DFT results

ordered Hf0.5Ti0.5O2 (Pnc2, no. 30) was studied in r2SCAN, where its net magnetic moment equals 0.00 μB/atom.
Within r2SCAN, MnFeCo4GaSi (P4/mmm) is found to have a net magnetic moment of 1.25 μB/atom.
Within r2SCAN, the samarium chromium oxide Sm6CrO12 (R-3, no. 148) (remark: 4f moments left out) is found to have a net magnetic moment of 0.00 μB/atom.
Sn2Se3 (R-3) was studied in r2SCAN, where its net magnetic moment equals 0.00 μB/atom.
ordered FeSe1.5S0.5 (Pc, no. 7) was studied in r²SCAN+rVV10, where its net magnetic moment equals 0.00 μB/atom.
Within r²SCANh, the bismuth titanium oxide Bi2Ti2O7 (Ima2, no. 46) is found to have a net magnetic moment of 0.00 μB/atom.
InGaSe3 (Cmc21) was studied in r²SCAN+rVV10, where its net magnetic moment equals 0.00 μB/atom.
Within PBE0, Sr2LaTa3O11 (Pn-3) is found to have a net magnetic moment of 0.00 μB/atom.
the silver mercury indium selenide AgHgInSe3 (C2221, no. 20) was studied in r²SCAN+rVV10, where its net magnetic moment equals 0.00 μB/atom.
Within r²SCAN+D4, CuSbTe3 (R3m) is found to have a net magnetic moment of 0.00 μB/atom.
the ruthenium zirconium silicide Ru2ZrSi (Fm-3m, no. 225) was studied in r2SCAN, where its net magnetic moment equals 0.00 μB/atom.
Si3As4O12 (P1, no. 1) was studied in r²SCAN+rVV10, where its net magnetic moment equals 0.00 μB/atom.